chalcopyrite CdSnSb2 | PET-MAD-S 1.6 (machine-learned potential) | shear modulus (Hill average): 19.04 GPa | Young's modulus (Hill average): 49.68 GPa | elastic constant C11: 59.19 GPa | elastic constant C12: 35.20 GPa | elastic constant C13: 33.88 GPa | elastic constant C33: 57.17 GPa
CaPd2Ga3 [P6/mmm], Y substituting for Ca, 1 in 6 | r²SCAN+SOC (remark: doubtful: it includes the strain energy of another functional's geometry) | substitution energy: -0.64 eV
Sc4Cu2ZnAl [No. 166] | PET-MAD-S 1.6 (machine-learned potential) | elastic constant C44: 37.82 GPa | Poisson's ratio (Hill average): 0.272 | longitudinal speed of sound in a polycrystal: 5.390 km/s | transverse speed of sound in a polycrystal: 3.015 km/s | elastic Debye temperature: 381.6 K
CdZn2Se2Te [No. 8], neutral V_Zn (site 3 of 4), 36 atoms per supercell | r²SCAN | mean outward shift of the defect site's first shell of neighbours: -0.077 Å | largest shift of a host atom: 0.176 Å
Ru4Ge3Si3 [No. 5] | DD-r²SCANH | computed widest gap near the Fermi level: 0.631 eV | computed gap between filled and empty levels: 0.631 eV
γ-SrRh2As2, Sb_As, sublattice concentration 1/10 | PBEsol | density of states within about 0.4 eV of the Fermi level: 0.688 states/eV per atom
ilmenite-type ZnSiO3, B incorporated on the Zn sublattice, 1 in 8 | PBEsol+D3 | computed widest gap near the Fermi level: 3.654 eV | computed gap between filled and empty levels: 0.000 eV
Rb2LiAlF6 [No. 164] | r²SCAN+SOC (remark: doubtful: it includes the strain energy of another functional's geometry) | energy of formation: -3.44 eV/atom
YScIrNi [F-43m], (110) surface, 4.6 Å film | MACE-MPA-0 (machine-learned potential) | surface energy: 1.01 J/m2
TiCo2P2(11-20) slab [No. 164], slab thickness = 7.2 Å | r²SCAN | mean distance to the nearest neighbour: 2.195 Å | distance between the film's outermost nuclei: 5.570 Å | shortest distance between two atoms: 2.098 Å
ZrVI6 [P-31m] | LDA (remark: not the ground state; doubtful: the moment doesn't fit the electron count, so bands are partly filled on this k-mesh) | computed gap between filled and empty levels: 0.000 eV
Hf4O2N3 [No. 8] | MACE-MPA-0 (machine-learned potential) | transverse speed of sound in a polycrystal: 2.783 km/s | elastic Debye temperature: 396.3 K
Hf3O [No. 182] | r²SCAN | computed band gap: 0.00 eV
Lu2Ge2O7 [No. 12], Cl_O (site 3 of 3), sublattice concentration 1/21 | r²SCAN | substitution energy: 3.78 eV
Nb14MoRh [No. 123], Zr_Nb (site 1 of 5), sublattice concentration 1/28 | HSE06 | density of states within about 0.4 eV of the Fermi level: 0.883 states/eV per atom
ScZrNi2(110) slab [No. 225], slab thickness = 6.7 Å | SevenNet-l3i5 (machine-learned potential) | surface energy: 1.06 J/m2
LaCo3CuC [No. 191], N_C, sublattice concentration 1/6 | r²SCAN | lattice constant a: 5.093 Å | lattice constant c: 6.683 Å | mean distance from the doped site to its 6 nearest neighbours: 1.946 Å | change in volume per atom: -0.152 %
RbKAuBi [No. 40] | HSE06 | computed widest gap near the Fermi level: 1.475 eV | computed gap between filled and empty levels: 1.475 eV
CuMnBiSe3(010) slab [No. 11], slab thickness = 5.9 Å | HSE06 (remark: not the ground state) | net moment: 0.61 μB/atom
Sc2Au6In [C2/m], (010) surface, 15.0 Å film | PBEsol | density of states within about 0.2 eV of the Fermi level: 0.521 states/eV per atom
InGaSb2 [Pmn21], Hg substituting for In (site 2 of 2), 1 in 8 | SevenNet-l3i5 (machine-learned potential) | substitution energy: 0.20 eV
MgPd2Zn [No. 139], neutral Pd_Zn, vs. pure elements, 32 atoms/cell | PBEsol | defect formation energy: 0.56 eV
PdNiF6 [R-3], (10-10) surface, 7.1 Å film | HSE12 | ionization energy: 8.97 eV
MgBe2S3 [Cc], (010) surface, 5.5 Å film | HSE06 | surface energy: 0.62 J/m2
TiTa2Nb5 [No. 139] | TASK | density of states within about 0.4 eV of the Fermi level: 1.391 states/eV per atom
KAg3Te2 [C2/m], (110) surface, 8.6 Å film | PBEsol+D3(BJ) | ionization energy: 3.99 eV
Mg3Cd3Zn2Se8 [P-4], Hg substituting for Cd (site 2 of 2), 1 in 6 | HSE06 | computed widest gap near the Fermi level: 2.255 eV | computed gap between filled and empty levels: 2.255 eV
Ti4C3S [No. 194] | r²SCAN+D3(BJ) | density of states within about 0.4 eV of the Fermi level: 0.267 states/eV per atom
Fe3Ni8 [C2/m] | HSE12s | density of states within about 0.4 eV of the Fermi level: 0.269 states/eV per atom
MgScAu2 [No. 194], neutral Mg_Sc, vs. pure elements, 32 atoms/cell | PBEsol | defect formation energy: 0.84 eV
Sc8AgGa2(110) slab [No. 12], slab thickness = 13.3 Å | LDA | work function: 3.44 eV
Hf4IrPd [No. 124], Ni_Pd, sublattice concentration 1/4 | r²SCAN | substitution energy: 0.54 eV